HI dissolved in water, singlet by B3LYP-D4/C-PCM with no outer waters => harmonic wavenumber 2272 cm-1
amorphous oxide with a metal composition of In:Ga:Zn = 2:1:1, Zn atom (bonded to 4 O; 3.08 Å from the defect) at an O vacancy holding one H (charge +1; as H on metal; the missing O was bonded to 1 In and 2 Ga; nearest metals In at 1.9 Å, Ga at 2.4 Å, Ga at 2.7 Å, Zn at 3.2 Å and Zn at 3.3 Å) by LAK on r2SCAN geometries (remark: such values missed their lab check; a learned potential made the glass) => electric quadrupole interaction constant C_Q(⁶⁷Zn) 34.6 MHz
β-Si3N4 [P63/m], Ti on Si's site next to interstitial H, charge -2, spin 1/2, about Cs symmetry, nucleus: Si with 4 N at 1.69 to 1.76 Å, 3.28 Å from the atom with the most spin, mean of 2 alike by hybrid DFT (HSE06) (remark: the isotropic part lacks core polarization) => weakest principal silicon-29 hyperfine coupling -26.9 MHz, ²⁹Si hyperfine parameter A_2 (principal values ordered by magnitude) -27.0 MHz, ²⁹Si principal hyperfine coupling constant of largest magnitude -30.6 MHz
OH-terminated amorphous SiO₂ (4.1 OH nm⁻²), reaction Al(iBu)3 → AlC8H18* + C4H9* (Al(iBu)3 = triisobutylaluminium), supercell area 1.45 nm², p_gas = 10 Pa by transition-state theory on optB88-vdW//r2SCAN+rVV10 (remark: r2SCAN+rVV10 missed its lab check on sticking probabilities; one patch of a glass that a learned potential made; the product can fall back, so it assumes a further step that takes 1 s; the slab has a lower form; with estimated vibrations) => log10 of the net rate per site in s⁻¹ at 150 °C, ignoring competing reactions -2.4, log10 of the net rate per site in s⁻¹ at 250 °C, ignoring competing reactions 0.0, log10 of the net rate per site in s⁻¹ at 350 °C, ignoring competing reactions -0.3, log10 of the net rate per site in s⁻¹ at 450 °C, ignoring competing reactions -1.1
CoI₂ [C2/m, no. 12] by rev-vdW-DF2 (remark: open d shells are described poorly without a U) => maximum phonon frequency without LO-TO splitting 196 cm^-1, zero-point vibrational energy (ZPVE) 0.020 eV per atom, molar vibrational entropy at 298 K (per mole of formula units) 134.4 J/(mol K)
amorphous InGaZnO₄, In atom (bonded to 6 O at 2.12 to 2.42 Å), pristine, quenched model 3 by LAK on r2SCAN geometries (remark: such values missed their lab check, which had only other elements; a learned potential made the glass) => ¹¹⁵In NMR quadrupolar coupling parameter C_Q 91 MHz
aminated (001) surface of monoclinic HfO₂ with bridging NH₂ and OH densities of 3.8 and 3.8 nm⁻², respectively, inhibitor layer of butanethiol (bound by BuSH + NH2* → C4H9S* + NH3), in-plane cell area 1.06 nm², areal density of 0.9 molecules/nm² by r2SCAN+rVV10 (remark: the slab has a lower form) => mean d(S-Hf) of the bonds to the surface 2.72 Å, mean Q_Bader of a molecule's largest adsorbed fragment -0.60 e, μ_cell(inhibited) − μ_cell(uninhibited), positive for the positive end outward -0.20 e Å
HfO₂ (polar orthorhombic, No. 29) doped with Al and Nb on 6.25% and 6.25% of the cation sites respectively, (001) film, 0% biaxial strain, Hf₂₈Al₂Nb₂O₆₄ SQS cell, single domain, axis 1 = long axis, axis 3 ∥ P (fluorite reference) by DFT (LDA) (remark: not checked against measurements) => effective thin-film piezoelectric coefficient d33,f (substrate-clamped, along the surface normal) -3.85 pm/V
SiC [F4̄3m, no. 216], O_Si at the ESF on the (111) plane, charge state 0 by HSE06 on r2SCAN geometries (remark: not checked against measurements) => ΔE_seg (site adjacent to the fault plane, nearest position, negative = segregation favored) 0.031 eV, E_seg at the most stable site near the fault, negative for binding 0.001 eV
the reaction Si3H8* → SiH3SiHSiH3* + H* on Si-terminated NbSi2(10-12) by harmonic transition-state theory on r2SCAN+rVV10//rev-vdW-DF2 (remark: the same calculation in rev-vdW-DF2 missed its lab check on barriers; it probably has a faster way to split) => log10(k_f/s⁻¹) at 200 °C 11.9, log10(k_f/s⁻¹) at 300 °C 12.2, log10(k_f/s⁻¹) at 400 °C 12.3, log10 of the backward rate constant in site⁻¹ s⁻¹ at 300 °C and unit coverages 3.9, log10 of the reaction probability per gas-surface collision at 300 °C 0.0
the reaction SiH(CH3)2* → Si(CH3)2* + H* on Mo(110) by optB88-vdW//rev-vdW-DF2 (remark: not checked against measurements) => energy change of the surface reaction, each species adsorbed on its own -0.09 eV
P42/nmc-phase Hf₀.₅Zr₀.₅O₂ with 12.5% Al and 6.25% Si cation substitution, compensated by vacancies on 3.12% of the O sites, zero stress, one Hf₁₃Zr₁₃Al₄Si₂O₆₂ special quasirandom structure (SQS) by DFT (PBEsol) (remark: the same calculation in r2SCAN+rVV10 missed its lab check; the tetragonal cell is distorted, and is tetragonal only on average; linear only in small fields) => one third of the trace of the static dielectric tensor at fixed strain 28.5, smallest principal value of ε_r^S (static) 22.3, intermediate principal static dielectric constant at constant strain 27.8, highest principal component of the static clamped-strain permittivity 35.3
two-atom system of uncharged B and Lu in free space, lowest-energy electronic solution found, vs. two non-interacting atoms by scalar-relativistic ωB97M-V (remark: not checked against measurements) => pair interaction energy at an interatomic distance of 0.15 Å 10521.4 eV, pair interaction energy at an interatomic distance of 0.2 Å 5797.8 eV, pair interaction energy at an interatomic distance of 0.25 Å 3508.2 eV, pair interaction energy at an interatomic distance of 0.3 Å 2279.3 eV, pair interaction energy at an interatomic distance of 0.35 Å 1545.6 eV, pair interaction energy at an interatomic distance of 0.4 Å 1073.9 eV
the gas-phase ion-pair formation e⁻ + CoOCl → CoCl⁺ + O⁻ + e⁻ by B2GP-PLYP-D3(BJ)//ωB97X-D3(BJ) (remark: not checked against measurements) => thermodynamic threshold energy at 0 K 11.71 eV
F adatom on clean IrO₂(110), surface coverage 0.83 /nm² by r2SCAN+rVV10 (remark: the thin slab distorts) => deformation energy of the substrate 0.14 eV, ΔE_int of the deformed adsorbate and slab -4.42 eV, nonlocal dispersion contribution to the adsorption energy -0.09 eV, change in zero-point vibrational energy on adsorption 0.06 eV, highest harmonic ν̃ of the adsorbate 592 cm^-1
electron-induced loss of a singly charged chlorine cation from gas-phase AlCl₂(SH) leaving neutral AlCl(SH) and 2 free electrons by r2SCAN-D4//ωB97X-D3(BJ) (remark: not checked against measurements) => thermodynamic threshold energy at 0 K 17.91 eV
aqueous conversion of [Mn(HO2)2(H2O)4]⁺ (octahedral, quintet, ligand bound by 2 O, protonated at O ×2) to [Mn(HO2)2(H2O)3]⁺ (square pyramidal, quintet, ligand bound by 2 O, protonated at O ×2), balanced by liquid water; ligand, in any protonation state: peroxide by PBE0-D3(BJ)/SMD//B3LYP-D4 with no outer waters (remark: not checked against measurements) => standard Gibbs energy change at 25 °C 11.2 kJ/mol
dissociation step *CH₃NH₂ → *CH₃ + *NH₂ on the (110) facet of RhAl terminated by both Al and Rh by RPBE//rev-vdW-DF2 (remark: not checked against measurements) => energy change of the surface reaction, each species adsorbed on its own 0.34 eV
zinc-blende GaP, Siᵢ by hybrid DFT (HSE06) (remark: the guest may have taken a host atom's site) => shortest Si–P separation, defect charge 0 2.23 Å, shortest Si–Ga separation, defect charge -1 2.33 Å, shortest Si–Ga separation, defect charge -2 2.31 Å
amorphous oxide with a metal composition of In:Ga:Zn = 1:1:4, O atom (bonded to 1 In, 1 Ga and 2 Zn; 2.94 Å from the defect) at interstitial H (charge -1; as H on metal; nearest metals In at 1.8 Å, Ga at 2.4 Å, Zn at 2.6 Å, Zn at 2.7 Å and Ga at 3.3 Å) by DFT (r2SCAN) (remark: such values missed their lab check; a learned potential made the glass; usually not the lowest form at this charge; the sign means little, as η is near 1) => ¹⁷O quadrupolar coupling constant C_Q 2.82 MHz, quadrupolar asymmetry 0.95
free-standing ZrO₂ slab (parent phase: polar orthorhombic Pca21, orientation: (001), cation layers: 2), polar axis along c, uptake of 2 H₂O per face per 27 Å² cell, face polarity as cut by one-shot HSE06 on r2SCAN+rVV10 orbitals and geometries (remark: not checked against measurements) => total energy of the corresponding bulk phase relative to the bulk m-phase (P21/c) 62.4 meV per cation
c-Ge (Fd-3m) at a substitutional Ga doping level of 2.0×10²⁰ cm⁻³ (atomic fraction 0.463%), periodic array of neutral dopants, at the undoped r2SCAN lattice, conduction band edge taken at L by DFT (r2SCAN) (remark: the same calculation in HSE06 missed its lab check) => relative spin-orbit correction to the hole conductivity mass (host bands held rigid, equal hole density) 19 %
substitutional Hf atom in the topmost atomic layer of the stepped Ir(211) surface by BEEF-vdW on rescaled rev-vdW-DF2 geometries (remark: the same calculation in rev-vdW-DF2 missed its lab check on pure metals) => E_f(Hf_Ir) with respect to solid Hf and Ir -2.67 eV, seg. energy (ref. like site at depth 4.6 Å, negative favors this site) -0.44 eV
the gas-phase ion-pair formation e⁻ + c-Si6H12 → H11Si6⁺ (SMILES [SiH]1[SiH2][SiH2][SiH2][SiH2][SiH2]1) + H⁻ + e⁻, parent molecule: cyclohexasilane by r2SCAN-D4//ωB97X-D3(BJ) (remark: not checked against measurements) => thermodynamic threshold energy at 0 K 9.35 eV
amorphous WO₃ with 4.1 OH/nm² (model of the native oxide on W), tricarbonyl(trimethylenemethane)ruthenium adsorbed on a full inhibitor layer of (dimethylamino)trimethylsilane (bound by SiMe3(NMe2) + H* → SiC3H9* + C2H7N; 2.7 per nm²), cell footprint 1.46 nm² by r2SCAN+rVV10 (remark: not checked against measurements; one patch of a glass that a learned potential made) => non-dissociative adsorption energy (negative if bound) -0.48 eV
bare Cu(111) surface, tricarbonyl(trimethylenemethane)ruthenium adsorbed on a full inhibitor layer of acetylacetone (enol) (bound by Hacac → C5H7O2* + ½ H2; 2.7 per nm²), cell footprint 1.48 nm² by rev-vdW-DF2//r2SCAN+rVV10 (remark: not checked against measurements; it binds more strongly between the inhibitors) => non-dissociative adsorption energy (negative if bound) -0.31 eV
amorphous hydrogenated silicon carbonitride (a-SiCN:H) containing 39 at.% hydrogen (Si₃₆N₂₂C₂₈H₅₄ model), reaction Si-CH3 + HCl → Si-Cl + CH4 of one molecule with one Si-CH3 bond, post-reaction structure, single representative site, starting from Si-C length 1.86 Å, attacked Si coordination 2 N + 2 C, leaving C coordination 3 H + 1 Si, angles at C of 110, 110 and 113 deg to the bond by r2SCAN+rVV10 (remark: the glass is a bond-switching model) => distance of the molecule's chlorine atom from the attacked silicon atom 2.09 Å
elementary step ScI₃* + AlCl₂* → AlCl₂I* + ScI₂* on Al/Sc-terminated Al₃Sc(111) by harmonic transition-state theory on RPBE//rev-vdW-DF2 (remark: the barrier may be too low, as DFT didn't follow the whole path) => log10 of the backward rate constant in site⁻¹ s⁻¹ at 300 °C and unit coverages 13.1
Zr-doped W(110) with 0.25 ML Zr substituted in the surface layer by RPBE (remark: the added element's arrangement is assumed) => work function Φ 4.26 eV
hydrogenated amorphous silicon nitride (SiN:H) with 20% H (modelled as Si44N62H26), one NH3 molecule, at one cell's lowest site, centred 0.93 Å from the nearest atom of the undisturbed glass, closest contact N to H 1.89 Å, at rest by r2SCAN+rVV10 (remark: the glass is a bond-switching model; for the intact gas, which may also react with the glass; counted from a lower form of the glass) => q_Bader(molecule) 0.01 e, maximum bond length in the molecule 1.024 Å, Δr_max of the host atoms 3.87 Å, glass strain energy 0.12 eV
outward O diffusion at Rh(111), weakest-bound of 6 O adatoms per supercell (10.6 atoms/nm²), from its preferred site 2.15 to 4.3 Å below the surface to its preferred subsurface site in the top 2.15 Å, others still adsorbed by BEEF-vdW on rescaled rev-vdW-DF2 geometries (remark: not checked against measurements) => overall activation barrier E_a (not ZPE-corrected) 1.35 eV
Mo2NiB2 [Immm], r2SCAN structure, axes a < b < c by LAK + Boltzmann transport with a constant relaxation time (remark: the same calculation in r2SCAN missed its lab check on Hall coefficients for a constant mean free path) => ordinary Hall effect (OHE) coefficient in a weak a-axis magnetic field at 295 K (negative for electrons) 5.17 ×10⁻¹⁰ m³/C, low-field Hall coefficient R_0 for H ∥ b at T = 295 K -4.99 ×10⁻¹⁰ m³/C, low-field ordinary R_H (295 K, H ∥ c) 3.82 ×10⁻¹⁰ m³/C, directionally averaged low-field Hall coefficient R_0 at T = 295 K 1.33 ×10⁻¹⁰ m³/C